DFT results

beta-silicon nitride, complex formed by substitutional C on the Si site and a N vacancy, charge -2, spin 1/2, on the N site with 3 Si at a mean 1.74 Å, about C1 symmetry, nucleus: N with 1 C at 1.47 Å and 2 Si at 1.74 to 1.76 Å, 1.47 Å from the atom with the most spin | PBEsol on HSE06 geometries | ¹⁴N isotropic hyperfine coupling constant -3.83 MHz | ¹⁴N anisotropic hyperfine constant b (A∥ = a + 2b) 2.91 MHz | ¹⁴N nuclear quadrupole coupling constant -2.88 MHz | net unpaired spin inside the atomic Voronoi polyhedron 0.065 electrons